First-principles data

Calculations on the reaction C4H11O3Si* + H2 → Si(nBu)(OH)3 + H* at a full inhibitor layer of butyltrihydroxysilane (bound by Si(nBu)(OH)3 → SiC4H11O3* + H*; 2.8 per nm²) on methylated amorphous SiO2 (a model of SiOCH), with 2.8 Si-CH3 and 1.4 OH per nm² (1.45 nm² cell, gas at 10 Pa) with transition-state theory on ωB97M-V//r2SCAN+rVV10 (remark: r2SCAN+rVV10 missed its lab check on layers' densities and losses; one patch of a glass that a learned potential made; the slab may have a lower form) yield a Arrhenius activation energy of the reaction from the adsorbed state (250 °C) of 2.68 eV, a log10 of the rate constant of the reaction from the adsorbed state in s⁻¹ (250 °C) of -15.8, a log10 of the reverse rate constant in s⁻¹ (250 °C) of 0.9, a Arrhenius activation energy of desorption of the gaseous product (250 °C) of 0.88 eV, a log10 of the rate constant of desorption of the gaseous product in s⁻¹ (250 °C) of 10.1 and a log10 of the reaction probability per collision (250 °C) of -28.0.
Calculations on the reaction Mo(PhEt)2 → Mo(PhEt)* + PhEt* (Mo(PhEt)2 = bis(ethylbenzene)molybdenum) on clean cobalt (0001) surface (1.47 nm² supercell, gas pressure 10 Pa) with transition-state theory on optB88-vdW//r2SCAN+rVV10 (remark: r2SCAN+rVV10 missed its lab check on sticking probabilities; from a constrained structure, not a true saddle; the adsorbed molecule has a nearly broken bond; with estimated vibrations) yield a Arrhenius activation energy of the reaction from the adsorbed state (250 °C) of 0.07 eV and a log10 of the rate constant of the reaction from the adsorbed state in s⁻¹ (250 °C) of 11.5.
With transition-state theory on optB88-vdW//r2SCAN+rVV10, we obtain for the reaction Ru(tmm)(CO)3 → Ru(tmm)(CO)2* + CO (Ru(tmm)(CO)3 = tricarbonyl(trimethylenemethane)ruthenium) at a full inhibitor layer of aniline (bound by aniline → C6H6N* + H*; 2.7 per nm²), less one molecule per cell, on bare amorphous Al2O3 (1.11 nm² cell, gas at 10 Pa) (remark: not checked against measurements; an unconfirmed saddle; one patch of a glass that a learned potential made; with estimated vibrations) a Arrhenius activation energy of the reaction from the adsorbed state (250 °C) of 1.98 eV, a log10 of the rate constant of the reaction from the adsorbed state in s⁻¹ (250 °C) of -4.9, a log10 of the reverse rate constant in s⁻¹ (250 °C) of 12.3 and a log10 of the reaction probability per collision (250 °C) of -12.1.
Calculations on the reaction C2H5S* + H2 → C2H6S + H* at a full inhibitor layer of diethyl sulfide (bound by Et2S → C2H5S* + C2H5*; 2.2 per nm²) on bare TiN(100) (1.78 nm² cell, gas at 10 Pa) with transition-state theory on r2SCAN+rVV10 (remark: this method missed its lab check on layers' densities and losses) yield a Arrhenius activation energy of the reaction from the adsorbed state (250 °C) of 0.50 eV, a log10 of the prefactor of the reaction from the adsorbed state in s⁻¹ (250 °C) of 12.0, a log10 of the rate constant of the reaction from the adsorbed state in s⁻¹ (250 °C) of 7.2, a log10 of the reverse rate constant in s⁻¹ (250 °C) of 12.4, a Arrhenius activation energy of desorption of the gaseous product (250 °C) of 1.12 eV and a log10 of the prefactor of desorption of the gaseous product in s⁻¹ (250 °C) of 17.2.
Calculations on the reaction Ru(dmbd)(CO)3 → Ru(dmbd)(CO)2* + CO (Ru(dmbd)(CO)3 = tricarbonyl(2,3-dimethylbutadiene)ruthenium) on chlorinated monoclinic HfO2(-111), with 2.3 terminal Cl and 6.9 bridging Cl per nm² (1.31 nm² cell, gas at 10 Pa) with transition-state theory on rev-vdW-DF2//r2SCAN+rVV10 (remark: this method missed its lab check on sticking probabilities; includes the strain of a crowded layer) yield a Arrhenius activation energy of the reaction from the adsorbed state (250 °C) of 1.66 eV, a log10 of the rate constant of the reaction from the adsorbed state in s⁻¹ (250 °C) of -2.0, a log10 of the reverse rate constant in s⁻¹ (250 °C) of 9.1 and a log10 of the reaction probability per collision (250 °C) of -16.2.
With transition-state theory on r2SCAN+rVV10, we obtain for the reaction Mo(PhEt)* + H2 → Mo(H2)* + PhEt (with the co-reactant's H-H bond parted) on AlN(0001), with NH2 on three in four of the top Al atoms and NH3 on the rest, carrying the product of Mo(PhEt)2 → Mo(PhEt)* + PhEt (1.00 nm² supercell, gas pressure 10 Pa) (remark: not checked against measurements; a lower path may exist; from a constrained structure, not a true saddle; its electronic state is in doubt; the polar slab has an unscreened field; the precursor's own reaction is doubtful; with estimated vibrations) a Arrhenius activation energy of the reaction from the adsorbed state (250 °C) of 0.73 eV, a log10 of the prefactor of the reaction from the adsorbed state in s⁻¹ (250 °C) of 11.6, a log10 of the rate constant of the reaction from the adsorbed state in s⁻¹ (250 °C) of 4.6 and a log10 of the reaction probability per collision (250 °C) of -11.4.
Calculations on the reaction HfCp(OMe)3 → C8H13HfO3* + H* (by C-H scission; HfCp(OMe)3 = (cyclopentadienyl)trimethoxohafnium) at a full inhibitor layer of butanethiol (bound by BuSH → C4H9S* + ½ H2; 6.1 per nm²) on clean tungsten (110) surface (1.48 nm² supercell, gas pressure 10 Pa) with transition-state theory on r2SCAN+rVV10 (remark: not checked against measurements; from a constrained structure, not a true saddle; the inhibitors move aside, over an unknown barrier; with estimated vibrations) yield a Arrhenius activation energy of the reaction from the adsorbed state (250 °C) of 5.41 eV, a log10 of the prefactor of the reaction from the adsorbed state in s⁻¹ (250 °C) of 7.1, a log10 of the rate constant of the reaction from the adsorbed state in s⁻¹ (250 °C) of -45.0 and a log10 of the reaction probability per collision (250 °C) of -60.1.
With transition-state theory on r2SCAN+rVV10, we obtain for the reaction MoO2Cl2 → MoO2Cl* + Cl* at a full inhibitor layer of butanethiol (bound by BuSH → C4H9S* + ½ H2; 7.0 per nm²) on bare Rh(111) (0.99 nm² cell, gas at 10 Pa) (remark: not checked against measurements; an inhibitor lifts off the surface, over an unknown barrier; an unconfirmed saddle; includes a rearrangement of the surface; r2SCAN+rVV10's magnetism here may be an artefact; the inhibitors move aside, over an unknown barrier; with estimated vibrations) a Arrhenius activation energy of the reaction from the adsorbed state (400 °C) of 1.79 eV, a log10 of the prefactor of the reaction from the adsorbed state in s⁻¹ (400 °C) of 12.6, a log10 of the rate constant of the reaction from the adsorbed state in s⁻¹ (400 °C) of -0.8 and a log10 of the forward rate per site in s⁻¹, ignoring the reverse reaction (400 °C) of -10.1.
With transition-state theory on optB88-vdW//r2SCAN+rVV10, we obtain for the reaction O-H* + Ru(tmm)(CO)3 → O-Ru(CO)3(tmm·H)* (Ru(tmm)(CO)3 = tricarbonyl(trimethylenemethane)ruthenium) at a full inhibitor layer of 3-hexyne (bound by hexyne + H* → C6H11*; 2.8 per nm²) on wurtzite-structure (B4) CoO(0001) with 5.7 bridging OH per nm², standing in for the native oxide of cobalt (1.40 nm² supercell, gas pressure 10 Pa) (remark: not checked against measurements; from a constrained structure, not a true saddle; this method nearly closes the oxide's gap; with estimated vibrations) a Arrhenius activation energy of the reaction from the adsorbed state (250 °C) of 3.58 eV, a log10 of the rate constant of the reaction from the adsorbed state in s⁻¹ (250 °C) of -21.5 and a log10 of the reaction probability per collision (250 °C) of -35.2.
Calculations on the reaction O-H* + Ru(tmm)(CO)3 → O-Ru(CO)3(tmm·H)* (Ru(tmm)(CO)3 = tricarbonyl(trimethylenemethane)ruthenium) on hydroxylated rutile-type SnO2(110) with 4.7 μ1-OH and 4.7 μ2-OH per nm² (1.29 nm² supercell, gas pressure 10 Pa) with transition-state theory on r2SCAN+rVV10 (remark: this method missed its lab check on sticking probabilities; a lower path may exist; other bonds change too; sensitive to the slab's thickness) yield a Arrhenius activation energy of the reaction from the adsorbed state (250 °C) of 1.12 eV, a log10 of the prefactor of the reaction from the adsorbed state in s⁻¹ (250 °C) of 12.2, a log10 of the rate constant of the reaction from the adsorbed state in s⁻¹ (250 °C) of 1.5, a log10 of the reverse rate constant in s⁻¹ (250 °C) of 4.5 and a log10 of the forward rate per site in s⁻¹, ignoring the reverse reaction (250 °C) of -7.0.
Calculations on the reaction MoCl5 → MoCl4* + Cl* at a full inhibitor layer of butyltrihydroxysilane (bound by Si(nBu)(OH)3 → SiC4H11O3* + ½ H2; 5.2 per nm²), less one molecule per cell, on clean molybdenum (110) surface (1.54 nm² supercell, gas pressure 10 Pa) with transition-state theory on optB88-vdW//r2SCAN+rVV10 (remark: not checked against measurements; each molecule is taken to wait as the bound ion; from a constrained structure, not a true saddle; the adsorbed precursor is ionized, so this holds only at about one per cell; the reference layer relaxed to a lower form; the top is only an upper limit; the top may be a constrained point on the way into the layer; with estimated vibrations) yield a Arrhenius activation energy of the reaction from the adsorbed state (400 °C) of 1.52 eV, a log10 of the rate constant of the reaction from the adsorbed state in s⁻¹ (400 °C) of 0.6 and a log10 of the forward rate per site in s⁻¹, ignoring the reverse reaction (400 °C) of -0.3.
Calculations on the reaction C6H11* + H2 → C6H12 + H* at a full inhibitor layer of 3-hexyne (bound by hexyne + H* → C6H11*; 2.7 per nm²) on Mo native oxide, modeled as a-MoO3 with 4.1 OH/nm² (1.46 nm² supercell, gas pressure 10 Pa) with transition-state theory on rev-vdW-DF2//r2SCAN+rVV10 (remark: r2SCAN+rVV10 missed its lab check on layers' densities and losses; one patch of a glass that a learned potential made) yield a Arrhenius activation energy of the reaction from the adsorbed state (250 °C) of 1.73 eV, a log10 of the rate constant of the reaction from the adsorbed state in s⁻¹ (250 °C) of -4.4 and a log10 of the reaction probability per collision (250 °C) of -18.2.
Calculations on the reaction [C5H6O2]H* + TiCl4 → [C5H6O2]TiCl3* + HCl at a full inhibitor layer of acetylacetone (enol) (bound by Hacac → C5H7O2* + ½ H2; 2.5 per nm²) on clean ruthenium (0001) surface (1.57 nm² supercell, gas pressure 10 Pa) with transition-state theory on optB88-vdW//r2SCAN+rVV10 (remark: not checked against measurements; from a constrained structure, not a true saddle; the top may be a constrained point on the way into the layer; with estimated vibrations) yield a Arrhenius activation energy of the reaction from the adsorbed state (250 °C) of 0.19 eV and a log10 of the rate constant of the reaction from the adsorbed state in s⁻¹ (250 °C) of 10.3.
With transition-state theory on r2SCAN+rVV10, we obtain for the reaction Ru(EtCp)2 → C14H17Ru* + H* (by C-H scission; Ru(EtCp)2 = bis(ethylcyclopentadienyl)ruthenium) at a full inhibitor layer of aniline (bound by aniline → C6H6N* + ½ H2; 3.9 per nm²) on clean copper (100) surface (1.01 nm² supercell, gas pressure 10 Pa) (remark: not checked against measurements; crowded by its periodic images; with estimated vibrations) a Arrhenius activation energy of the reaction from the adsorbed state (250 °C) of 2.67 eV, a log10 of the prefactor of the reaction from the adsorbed state in s⁻¹ (250 °C) of 13.7 and a log10 of the rate constant of the reaction from the adsorbed state in s⁻¹ (250 °C) of -12.0.
With transition-state theory on rev-vdW-DF2//r2SCAN+rVV10, we obtain for the reaction Hf(NMe2)4 → C8H23HfN4* + H* (by C-H scission; Hf(NMe2)4 = tetrakis(dimethylamido)hafnium) at a full inhibitor layer of acetic acid (bound by AcOH → C2H3O2* + ½ H2; 7.2 per nm²) on clean platinum (111) surface (1.67 nm² supercell, gas pressure 10 Pa) (remark: not checked against measurements; an inhibitor lifts off the surface, over an unknown barrier; an unconfirmed saddle; includes a rearrangement of the surface; the inhibitors move aside, over an unknown barrier; with estimated vibrations) a Arrhenius activation energy of the reaction from the adsorbed state (250 °C) of 0.75 eV, a log10 of the rate constant of the reaction from the adsorbed state in s⁻¹ (250 °C) of 2.0 and a log10 of the reaction probability per collision (250 °C) of -13.8.
With transition-state theory on r2SCAN+rVV10, we obtain for the reaction RuCpEt(CO)2 → Ru(C5H5)(CO)2* + Et* (RuCpEt(CO)2 = dicarbonyl(cyclopentadienyl)(ethyl)ruthenium) on bare cubic TaN(100), distorted (1.54 nm² cell, gas at 10 Pa) (remark: this method missed its lab check on sticking probabilities; a structure isn't fully relaxed; the ideal slab's distortion is peculiar to this cell) a Arrhenius activation energy of the reaction from the adsorbed state (250 °C) of 0.56 eV, a log10 of the prefactor of the reaction from the adsorbed state in s⁻¹ (250 °C) of 13.2, a log10 of the rate constant of the reaction from the adsorbed state in s⁻¹ (250 °C) of 7.8, a log10 of the reverse rate constant in s⁻¹ (250 °C) of -4.2 and a log10 of the reaction probability per collision (250 °C) of 0.0.